{"compound": "tetragonal Mn12 Th1", "space_group": "I4/mmm", "system": "molybdenum incorporated on the manganese sublattice (14-fold site), substituted fraction x = 1/24", "method": "GGA-PBEsol", "remark": "doubtful: the cells may be in different spin or electronic states, so their differences needn't come from the stated change", "density of states within about 0.4 eV of the Fermi level [states/eV per atom]": 1.360, "net spin moment of the cell [μB]": 0.004, "largest spin moment on one atom [μB]": 1.379}
{"compound": "hexagonal Fe3 Sn1", "space_group": "P6₃/mmc", "system": "zinc incorporated on the tin sublattice, substituted fraction x = 1/6", "method": "GGA-PBEsol", "density of states within about 0.4 eV of the Fermi level [states/eV per atom]": 0.727, "spin polarisation near the Fermi level [%]": -23.21, "net spin moment of the cell [μB]": 39.1, "largest spin moment on one atom [μB]": 2.258}
{"compound": "PdGaF6", "space_group": "P-1", "method": "GGA-PBEsol", "density of states within about 0.4 eV of the Fermi level [states/eV per atom]": 0.399}
{"compound": "monoclinic Ge", "space_group": "C2/m", "method": "r²SCAN", "density of states within about 0.4 eV of the Fermi level [states/eV per atom]": 0.446}
{"compound": "monoclinic Au8 Ga2 Sc1", "space_group": "C2/m", "method": "GGA-PBEsol", "density of states within about 0.4 eV of the Fermi level [states/eV per atom]": 0.297, "shear modulus (Hill average) [GPa]": 24.20, "Young's modulus (Hill average) [GPa]": 68.38, "Poisson's ratio (Hill average)": 0.413, "longitudinal speed of sound in a polycrystal [km/s]": 3.234, "transverse speed of sound in a polycrystal [km/s]": 1.245}
{"compound": "tetragonal Cu4 Mg5 Rh1", "space_group": "P4/mmm", "method": "r2SCAN+SOC", "density of states within about 0.4 eV of the Fermi level [states/eV per atom]": 0.295}
{"compound": "cubic N1 Ti4", "space_group": "Pm3̄m", "system": "fluorine incorporated on the nitrogen sublattice, x_F = 25%", "method": "HSE", "density of states within about 0.4 eV of the Fermi level [states/eV per atom]": 0.559}
{"compound": "tetragonal Ge1 V1 Zr1", "space_group": "I4/mmm", "system": "titanium incorporated on the vanadium sublattice, substituted fraction x = 1/10", "method": "r²SCAN", "density of states within about 0.4 eV of the Fermi level [states/eV per atom]": 0.594}
{"compound": "trigonal C4 Nb1 Si1 Ta2", "space_group": "P3m1", "system": "germanium incorporated on the carbon sublattice (next to 1 Nb and 3 Ta), substituted fraction x = 1/16", "method": "r²SCAN", "density of states within about 0.4 eV of the Fermi level [states/eV per atom]": 0.361}
{"compound": "monoclinic Ir2 Ti1", "space_group": "C2/m", "method": "HSE", "density of states within about 0.4 eV of the Fermi level [states/eV per atom]": 0.363}
{"compound": "tetragonal Hf1 Pt6 Y1", "space_group": "P4/mmm", "system": "neutral yttrium vacancy defect, supercell size: 32 atoms", "method": "HSE", "density of states within about 0.4 eV of the Fermi level [states/eV per atom]": 0.528}
{"compound": "cubic Ag1 Cu1 In1 Y1", "space_group": "F4̄3m", "system": "neutral copper on the silver site, supercell size: 32 atoms", "method": "GGA-PBEsol", "density of states within about 0.4 eV of the Fermi level [states/eV per atom]": 0.372}
{"compound": "tetragonal Ir1 Pd1 Sn1 Zn1", "space_group": "I4̄m2", "method": "r2SCAN+D3(BJ)", "density of states within about 0.4 eV of the Fermi level [states/eV per atom]": 0.324}
{"compound": "tetragonal Ca2 Pd1 Sr1 Y1", "space_group": "P4/mmm", "method": "r2SCAN+SOC", "density of states within about 0.4 eV of the Fermi level [states/eV per atom]": 0.854}
{"compound": "orthorhombic Al1 Mo1 Ni1 W5", "space_group": "Pmm2", "method": "revTPSS", "density of states within about 0.4 eV of the Fermi level [states/eV per atom]": 0.647}
{"compound": "fluorite-type PtSn₂", "system": "tantalum incorporated on the platinum sublattice, substituted fraction x = 1/8", "method": "HSE", "density of states within about 0.4 eV of the Fermi level [states/eV per atom]": 0.356}